DFT results

With DFT-r2SCAN, we obtain for Li₂Al₂Se₃S (C2, No. 5) an electron effective mass of 0.41 electron masses.
Calculations on Be1 I3 Rb1 (C2/m) with MS1 yield an electron effective mass of 0.35 electron masses.
Calculations on tetragonal calcium titanate perovskite with DFT-r2SCAN (remark: doubtful) yield an electron effective mass of 0.88 electron masses.
Calculations on CdSnO<sub>3</sub> (cadmium metastannate) (R3c) with DFT-PBEsol yield an electron effective mass of 0.15 electron masses.
Calculations on As2 Ba2 In2 P2 Sr1 (Cm) with DFT-r2SCAN (remark: doubtful) yield an electron effective mass of 0.32 electron masses.
With DFT (LDA), we obtain for Li2 S3 Si1 (Cmc2<sub>1</sub>) an electron effective mass of 0.53 electron masses.
Calculations on BaHfP2O8 (C2/m) with LAK yield an electron effective mass of 0.74 electron masses.
Calculations on Al5 As5 In1 P1 (R3) with DFT-PBEsol (remark: doubtful) yield an electron effective mass of 0.31 electron masses.
With DFT-PBEsol, we obtain for ZnTiO<sub>3</sub> (zinc metatitanate) (Cmc2<sub>1</sub>) (remark: doubtful) an electron effective mass of 2.08 electron masses.
With DFT-r2SCAN, we obtain for CuAgCdSiS2Te2 (C2) an electron effective mass of 0.17 electron masses.
Calculations on Fe2 Nb4 Ni1 Pt1 Sn4 (I-4) with DFT-PBEsol yield an electron effective mass of 0.81 electron masses.
With DFT-HSE06, we obtain for Ag1 Cl6 Co1 Cs2 (P-3m1) (remark: doubtful) an electron effective mass of 2.37 electron masses.